Computed values

* CrTa4NbGe6 in P2/m: PBEsol+SOC DOS near E_F (about ±0.4 eV) 0.655 states/eV per atom, maximum local spin moment 2.825 μ_B, magnitude of the largest atomic orbital magnetic moment 0.004 μ_B
* Mo5Ge3 in I4/mcm, pressurized to 4 GPa: MS-B86bl DOS near E_F (about ±0.4 eV) 0.646 states/eV per atom
* Sn3Sb2Se6 in P-31m, [11-20]–[0001] shear strain: +1.5%: GGA-PBEsol DOS near E_F (about ±0.4 eV) 0.185 states/eV per atom, E_strain 0.549 meV/atom, σ_shear 0.432 GPa
* aluminum arsenide (AlAs) in I4/mmm: GGA-PBEsol DOS near E_F (about ±0.4 eV) 0.348 states/eV per atom
* VPt3S3Se5 in P3m1: DFT-LDA DOS near E_F (about ±0.4 eV) 0.394 states/eV per atom, spin polarization near the Fermi level 47.61 %, maximum local spin moment 1.272 μ_B
* Cr4VN3 in P63/mmc: r²SCAN (remark: doubtful) DOS near E_F (about ±0.4 eV) 0.526 states/eV per atom, spin polarization near the Fermi level 11.88 %, maximum local spin moment 2.843 μ_B
* MnRe7B8 in Cm, keeping the MnFe7B8 lattice: GGA-PBEsol DOS near E_F (about ±0.4 eV) 0.427 states/eV per atom
* Pb3ZrTiRuO9 in Amm2, biaxial ε_∥ = +1.2%, (100) plane: r²SCAN DOS near E_F (about ±0.4 eV) 0.120 states/eV per atom, spin polarization near the Fermi level -90.74 %, maximum local spin moment 1.216 μ_B, E_strain 2.669 meV/atom, half-trace of the in-plane stress tensor (compression negative) 2.598 GPa
* Ge3NbO8 in Cmmm: r²SCAN DOS near E_F (about ±0.4 eV) 0.149 states/eV per atom
* NbAuGa in P-6m2, keeping the ZrAuGa lattice: GGA-PBEsol DOS near E_F (about ±0.4 eV) 0.760 states/eV per atom, G_Hill 48.90 GPa, VRH Young's modulus 127.5 GPa, C11 216.5 GPa, C12 123.2 GPa, C13 70.90 GPa
* HfPtVS6 in P312: DFT-LDA DOS near E_F (about ±0.4 eV) 0.414 states/eV per atom, spin polarization near the Fermi level 77.82 %, maximum local spin moment 0.998 μ_B
* Zr5Ti3Co2Ag6 in I4mm, pressurized to 5 GPa: r²SCAN DOS near E_F (about ±0.4 eV) 0.880 states/eV per atom, spin polarization near the Fermi level 17.98 %, maximum local spin moment 1.346 μ_B
* W2IrRh3Al2 in Fmm2: GGA-PBEsol DOS near E_F (about ±0.4 eV) 0.347 states/eV per atom
* Hf2ZrNbS8 in P3m1, pressurized to 8 GPa: vdW-DF-cx DOS near E_F (about ±0.4 eV) 0.244 states/eV per atom
* Ir3PtPd3Al in C2/c, keeping the Ni3PtPd3Al lattice: BEEF-vdW DOS near E_F (about ±0.4 eV) 0.873 states/eV per atom
* GaB5P6 in P3m1, -3% biaxial strain in the (10-10) plane: r²SCAN DOS near E_F (about ±0.4 eV) 0.066 states/eV per atom, E_strain 29.72 meV/atom, half-trace of the in-plane stress tensor (compression negative) -13.07 GPa